Simulation summary

splitting of C2H2* into 2 CH* on the PtSi(011) slab terminated by Si atoms (axes ordered b < a < c) / rev-vdW-DF2 (remark: the surface itself rearranges) / dTS(C–C) of the breaking bond 2.00 angstrom / magnitude of the imaginary frequency at the transition state in the rigid-slab approximation 316 cm⁻¹ / q_ads(TS), net Bader charge -1.89 e / ΔE_ZPE‡ for the forward reaction -0.08 eV
CCC* dissociation into C2* and C* on Ir(111) / rev-vdW-DF2 / dTS(C–C) of the breaking bond 2.12 angstrom / magnitude of the imaginary frequency at the transition state in the rigid-slab approximation 257 cm⁻¹ / q_ads(TS), net Bader charge -0.92 e / ΔE_ZPE‡ for the forward reaction -0.05 eV
cyclo[CCHCHCHCH]* → CHCHCHCCH* on Ru(10-11) / rev-vdW-DF2 / dTS(C–C) of the breaking bond 1.89 angstrom / magnitude of the imaginary frequency at the transition state in the rigid-slab approximation 448 cm⁻¹ / q_ads(TS), net Bader charge -0.81 e / ΔE_ZPE‡ for the forward reaction -0.05 eV
reaction chain-C6* → CCCC* + C2* on Ru/Si-terminated CsCl-type RuSi(110), chain-C6: a chain of bare carbon atoms / rev-vdW-DF2 (remark: the surface itself rearranges; a much lower path may exist) / dTS(C–C) of the breaking bond 2.19 angstrom / magnitude of the imaginary frequency at the transition state in the rigid-slab approximation 221 cm⁻¹ / q_ads(TS), net Bader charge -3.10 e / ΔE_ZPE‡ for the forward reaction -0.05 eV